Computed values

compound	symmetry	system	functional	remark	mean electron effective mass [m_e]
CGa3N3Si	No. 6	-	HSE06 with spin-orbit coupling where it matters, over all directions	-	0.27
Cd3ZnS4	P-43m	-	r2SCAN+rVV10, without spin-orbit coupling, over all directions	-	0.17
O4Sn2Ti	No. 135	-	r2SCAN+rVV10	-	2.04
O7Sn2Sr3	No. 63	-	HSE06 with spin-orbit coupling where it matters, over all directions	-	0.41
Cs3Se4V	No. 217	-	r2SCAN, without spin-orbit coupling, over all directions	-	1.47
O6TlY3	No. 206	carriers: electrons	HSE06 with spin-orbit coupling where it matters, over all directions	-	0.37
GaInN2	No. 26	-	HSE06 with spin-orbit coupling where it matters, over all directions	-	0.15
Sr4Al6WO16	I-43m	-	HSE06 with spin-orbit coupling where it matters, over all directions	-	0.57
S2ScTl	No. 194	-	r2SCAN, without spin-orbit coupling, over all directions	-	1.13
MgTiN2	R-3m	-	HSE06 with spin-orbit coupling where it matters, over all directions	-	0.45
Ga2O5Zn2	No. 160	-	HSE06 with spin-orbit coupling where it matters, over all directions	-	0.26
Ba16HgI48Mn7	No. 2	-	r2SCAN+U+rVV10, without spin-orbit coupling, over all directions	or more	50.00
Mg2GaAsN4	Pmn21	-	DFT-r2SCAN	-	0.25
HfO4Sn	No. 13	carriers: electrons	HSE06 with spin-orbit coupling where it matters	-	0.48
BeTe	No. 216	carriers: electrons	HSE06 with spin-orbit coupling where it matters, over all directions	-	0.37
BeAl2O4	Pnma	-	HSE06 with spin-orbit coupling where it matters, over all directions	-	0.43
PbB2Se4	I422	-	r2SCAN, without spin-orbit coupling, over all directions	-	0.65
Ga2GeMgN4	No. 31	-	HSE06 with spin-orbit coupling where it matters, over all directions	-	0.24
AlN4PZn2	No. 82	-	HSE06 with spin-orbit coupling where it matters, over all directions	-	0.40
pyrophanite (MnO3Ti)	-	-	r2SCAN+U, without spin-orbit coupling, over all directions	-	4.54
MgO9Sr2Ti3	No. 123	-	r2SCAN+rVV10, without spin-orbit coupling, over all directions	-	0.68
BeMgTe2	No. 122	-	r2SCAN, without spin-orbit coupling, over all directions	-	0.39
Cr3S5Tl	No. 12	-	r2SCAN+rVV10	-	2.15
ilmenite-type ZnTiO3	R-3	-	DFT-r2SCAN	-	3.66
C3Sc4	No. 220	-	r2SCAN, without spin-orbit coupling, over all directions	-	0.38
Ge3S2Te	No. 156	-	r2SCAN, over all directions	-	0.22
Mg4O5Zn	No. 12	-	r2SCAN, without spin-orbit coupling, over all directions	-	0.36
KHoS2	R-3m	-	r2SCAN, without spin-orbit coupling, over all directions	-	0.56
ErInO3	No. 185	-	r2SCAN+rVV10, without spin-orbit coupling, over all directions	-	0.38
O7WY3	No. 20	-	HSE06 with spin-orbit coupling where it matters, over all directions	without spin-orbit coupling	1.02
MoO6Sr2Zn	No. 87	-	HSE06 with spin-orbit coupling where it matters, over all directions	-	1.82
AgPPtS2	No. 36	-	DFT-r2SCAN	-	0.32